Calculated properties

* tetragonal RhPdZn2 (P4/mmm): WC electronic DOS in a window of about ±0.2 eV centered on the Fermi energy 0.240 states/eV per atom
* Hf2GaN (P63/mmc), +1.5% uniaxial strain along [1-100]: GAM (remark: doubtful) electronic DOS in a window of about ±0.2 eV centered on the Fermi energy 0.327 states/eV per atom
* cubic Co7Ag (Fm-3m): LDA electronic DOS in a window of about ±0.2 eV centered on the Fermi energy 1.227 states/eV per atom, spin polarization P close to the Fermi level -69.87 %, largest local spin magnetic moment μ_spin 1.560 μ_B
* tetragonal TiPtHg (P4/nmm): LDA electronic DOS in a window of about ±0.2 eV centered on the Fermi energy 0.918 states/eV per atom
* rhombohedral PdAu2Zn2 (R-3m), -1.5% biaxial strain in (0001), no Poisson relaxation: HLE17 electronic DOS in a window of about ±0.2 eV centered on the Fermi energy 0.230 states/eV per atom
* tetragonal BaCuPF (P4/nmm): WC electronic DOS in a window of about ±0.2 eV centered on the Fermi energy 0.337 states/eV per atom
* orthorhombic BaPtInSn2 (Imm2), -1.6% (001) biaxial strain: HSE06 electronic DOS in a window of about ±0.2 eV centered on the Fermi energy 0.332 states/eV per atom, strain-induced change in total energy 3.620 meV atom⁻¹, average in-plane normal stress (+ tensile, − compressive) -1.413 GPa
* tetragonal Au2InAg2Sb (P-4m2): r2SCAN electronic DOS in a window of about ±0.2 eV centered on the Fermi energy 0.314 states/eV per atom, orientationally averaged unscreened plasma frequency 5.576 eV, basal-plane Drude plasma energy ħω_p 5.804 eV, c-axis Drude plasma frequency 5.090 eV, (ρλ)_avg over directions 15.79 10⁻¹⁶ Ω m², ρ0λ within the basal plane 14.47 10⁻¹⁶ Ω m²
* tetragonal LuZr3 (P4/mmm): HSE06 electronic DOS in a window of about ±0.2 eV centered on the Fermi energy 0.919 states/eV per atom, Fermi-surface average of vF 3.243 10⁵ m/s
* Mo2P3 (P-6m2): LAK electronic DOS in a window of about ±0.2 eV centered on the Fermi energy 0.177 states/eV per atom
* SnSi3 (P-6m2), on the lattice of GeSi3: r²SCAN+SOC electronic DOS in a window of about ±0.2 eV centered on the Fermi energy 0.110 states/eV per atom
* hexagonal Ti4InSiN2 (P-6m2): mBEEF electronic DOS in a window of about ±0.2 eV centered on the Fermi energy 0.498 states/eV per atom
* cubic NbCo3S4 (P-43m): r2SCAN (remark: not the ground state) electronic DOS in a window of about ±0.2 eV centered on the Fermi energy 0.371 states/eV per atom, spin polarization P close to the Fermi level -100 %, largest local spin magnetic moment μ_spin 2.011 μ_B
* MgZrIrCo (F-43m), -1.5% biaxial strain in the (110) plane: TPSS electronic DOS in a window of about ±0.2 eV centered on the Fermi energy 0.321 states/eV per atom, Fermi-surface average of vF 3.355 10⁵ m/s
* FeGa (P6/mmm): TM electronic DOS in a window of about ±0.2 eV centered on the Fermi energy 0.483 states/eV per atom, spin polarization P close to the Fermi level -27.00 %, largest local spin magnetic moment μ_spin 1.924 μ_B
* tetragonal Pd4Zn2AgSn (P4/mmm), in the unit cell of Pd4Zn2InSn: r²SCAN+SOC electronic DOS in a window of about ±0.2 eV centered on the Fermi energy 0.384 states/eV per atom
* tetragonal ScPt2In (P4/mmm): PBEsol+SOC electronic DOS in a window of about ±0.2 eV centered on the Fermi energy 0.449 states/eV per atom
* trigonal NiIn2SnBi (P3m1): PBEsol electronic DOS in a window of about ±0.2 eV centered on the Fermi energy 0.488 states/eV per atom, arithmetic mean of the Voigt and Reuss shear moduli 19.36 GPa, Hill Young's modulus EH 52.40 GPa, elastic stiffness coefficient c11 78.39 GPa, elastic stiffness coefficient c12 49.52 GPa, elastic stiffness coefficient c13 51.18 GPa
* Hf2S (P63/mmc), -1.2% biaxial strain in the (10-10) plane: HSE12s+SOC (remark: doubtful) electronic DOS in a window of about ±0.2 eV centered on the Fermi energy 0.330 states/eV per atom
* cubic Rb2NaZnF6 (Fm-3m): HSE06 (remark: doubtful: the average over energy may be far from the value at the Fermi level itself, and can even change the other way) electronic DOS in a window of about ±0.2 eV centered on the Fermi energy 0.806 states/eV per atom
* hexagonal NbWS2Te2 (P-6m2), in the unit cell of TiWS2Te2: LDA electronic DOS in a window of about ±0.2 eV centered on the Fermi energy 0.804 states/eV per atom
* tetragonal B5N4Sb (I-4m2): r2SCAN electronic DOS in a window of about ±0.2 eV centered on the Fermi energy 0.118 states/eV per atom
* rhombohedral CaY2P (R-3m): HSE06 electronic DOS in a window of about ±0.2 eV centered on the Fermi energy 0.746 states/eV per atom, Fermi-surface average of vF 2.752 10⁵ m/s
* orthorhombic ScLiGaAl (Pmmm): MS-PBEl electronic DOS in a window of about ±0.2 eV centered on the Fermi energy 0.463 states/eV per atom, Fermi-surface average of vF 5.431 10⁵ m/s
* cubic IrPdCuGa (F-43m): MS2 electronic DOS in a window of about ±0.2 eV centered on the Fermi energy 0.359 states/eV per atom, Fermi-surface average of vF 5.567 10⁵ m/s
* HfMo5Ge2 (P-4m2): optB88-vdW electronic DOS in a window of about ±0.2 eV centered on the Fermi energy 0.505 states/eV per atom
* cubic Sc2ZnIn (Fm-3m): r2SCAN electronic DOS in a window of about ±0.2 eV centered on the Fermi energy 0.702 states/eV per atom, Fermi-surface average of vF 3.101 10⁵ m/s
* Heusler CrFe2Ga: r²SCAN-L electronic DOS in a window of about ±0.2 eV centered on the Fermi energy 0.853 states/eV per atom, Fermi-surface average of vF 1.269 10⁵ m/s, spin polarization P close to the Fermi level 94.68 %, largest local spin magnetic moment μ_spin 1.307 μ_B
* trigonal ordered Ba0.5Sr0.5ZnSn (P-3m1): r2SCAN electronic DOS in a window of about ±0.2 eV centered on the Fermi energy 0.196 states/eV per atom
* trigonal Pd3AgCu2 (P-3m1): AM05 electronic DOS in a window of about ±0.2 eV centered on the Fermi energy 0.493 states/eV per atom
* tetragonal KAg2CuO2 (I4/mmm), in the unit cell of KNa2CuO2: r2SCAN electronic DOS in a window of about ±0.2 eV centered on the Fermi energy 0.083 states/eV per atom
* D022 VPt3 (I4/mmm): LDA electronic DOS in a window of about ±0.2 eV centered on the Fermi energy 1.027 states/eV per atom, Fermi-surface average of vF 2.888 10⁵ m/s, spin polarization P close to the Fermi level 14.65 %, largest local spin magnetic moment μ_spin 0.294 μ_B [experiment: VPt3 (phase not stated): ordered moment = 1 μB (for V, 1.7 K, atomically ordered)]